Calculated properties

- Ta3Mo3Pt2 (R32): DFT (PBEsol) transverse speed of sound in a polycrystal 2.626 km/s, elastic Debye temperature 346.9 K
- Al3Ga5Si4O20 (P1): SevenNet-0 (machine-learned potential) transverse speed of sound in a polycrystal 3.912 km/s, elastic Debye temperature 568.0 K
- NiPt5Fe2 (I4/mmm): PET-OMat-S (machine-learned potential) transverse speed of sound in a polycrystal 2.366 km/s, elastic Debye temperature 322.1 K
- SrGa2O4 (C2): DFT (PBEsol) transverse speed of sound in a polycrystal 2.683 km/s, elastic Debye temperature 365.9 K
- TiAlN2 (P4/mmm): PET-OMAD-S (machine-learned potential) transverse speed of sound in a polycrystal 6.158 km/s, elastic Debye temperature 972.2 K
- SnGe2SiO8 (C2/m): DFT (PBEsol) transverse speed of sound in a polycrystal 4.679 km/s, elastic Debye temperature 727.4 K
- Ta3VPt4Al4 (P-43m): BEEF-vdW transverse speed of sound in a polycrystal 2.514 km/s, elastic Debye temperature 317.6 K
- Al2Ga3P3Se3 (Pm): MACE-MPA-0 (machine-learned potential) transverse speed of sound in a polycrystal 2.764 km/s, elastic Debye temperature 322.0 K
- KTlBr2 (P4/mmm): PET-OMAD-S (machine-learned potential) transverse speed of sound in a polycrystal 1.255 km/s, elastic Debye temperature 127.9 K
- FeSnSi (I4/mmm): PET-OMat-S (machine-learned potential) transverse speed of sound in a polycrystal 2.989 km/s, elastic Debye temperature 393.6 K
- Ti4NbMo3N4 (I4mm): DFT (PBEsol) transverse speed of sound in a polycrystal 3.839 km/s, elastic Debye temperature 561.0 K
- TiCuZnAl (Pmmm): DFT (PBEsol) transverse speed of sound in a polycrystal 3.177 km/s, elastic Debye temperature 437.6 K
- Nb5Fe (P4/mmm): DFT (PBEsol) transverse speed of sound in a polycrystal 2.163 km/s, elastic Debye temperature 287.5 K
- HfTi2Ru3Al6 (Imm2): DFT (PBEsol) transverse speed of sound in a polycrystal 2.677 km/s, elastic Debye temperature 367.3 K
- ScYAl2N4 (P2/m): DFT (r2SCAN) transverse speed of sound in a polycrystal 5.236 km/s, elastic Debye temperature 786.7 K
- CuAgAl2Br8 (C2): DFT (PBEsol) (remark: doubtful: it relaxed to a cell whose proportions differ from the given one's by over 8%) transverse speed of sound in a polycrystal 1.112 km/s, elastic Debye temperature 117.6 K
- SrAs2Se2S2 (P1): DFT (PBEsol) transverse speed of sound in a polycrystal 1.391 km/s, elastic Debye temperature 155.3 K
- Y2Se2Te (Immm): DFT (PBEsol) transverse speed of sound in a polycrystal 2.125 km/s, elastic Debye temperature 224.4 K
- InGa4P5 (I-4m2): DFT (PBEsol) transverse speed of sound in a polycrystal 3.309 km/s, elastic Debye temperature 396.0 K
- Be2Zn2SeS3 (Cm): PET-MAD-S 1.6+D3(BJ) (machine-learned potential) transverse speed of sound in a polycrystal 3.487 km/s, elastic Debye temperature 446.3 K
- Ba2SrCaO4 (P2/m): DFT (PBEsol) transverse speed of sound in a polycrystal 2.937 km/s, elastic Debye temperature 372.6 K
- K3BrCl2F6 (C2/m): DFT (r2SCAN) transverse speed of sound in a polycrystal 1.429 km/s, elastic Debye temperature 171.7 K
- Y2Se2S (P-1): PET-OMat-S (machine-learned potential) transverse speed of sound in a polycrystal 2.541 km/s, elastic Debye temperature 275.9 K
- Pb4Se2STe (Cm): DFT (PBEsol) transverse speed of sound in a polycrystal 1.876 km/s, elastic Debye temperature 202.5 K
- Ga5NP4 (I-4): DFT (PBEsol) transverse speed of sound in a polycrystal 3.618 km/s, elastic Debye temperature 456.4 K
- Mg4CoNiO6 (C2/m): MACE-MPA-0 (machine-learned potential) transverse speed of sound in a polycrystal 4.781 km/s, elastic Debye temperature 739.3 K
- RuPtCuAl3 (I4/mmm): DFT (PBEsol) transverse speed of sound in a polycrystal 3.229 km/s, elastic Debye temperature 451.8 K
- InAl3As2Sb2 (Pm): PET-OMAD-S (machine-learned potential) transverse speed of sound in a polycrystal 2.450 km/s, elastic Debye temperature 270.9 K
- Ba3Mg2ZnCu6 (C2/m): PET-OMAD-S (machine-learned potential) transverse speed of sound in a polycrystal 1.637 km/s, elastic Debye temperature 191.3 K
- MgGeSbAsO8 (Cm): MACE-MPA-0 (machine-learned potential) transverse speed of sound in a polycrystal 3.041 km/s, elastic Debye temperature 433.3 K
- Co2P2SeS (P2_1): PET-OMat-S (machine-learned potential) transverse speed of sound in a polycrystal 4.295 km/s, elastic Debye temperature 586.9 K
- Au2AlGaSSe3 (P1): DFT (PBEsol) transverse speed of sound in a polycrystal 1.492 km/s, elastic Debye temperature 176.7 K, hole mass (harmonic mean over directions) 0.456 m_e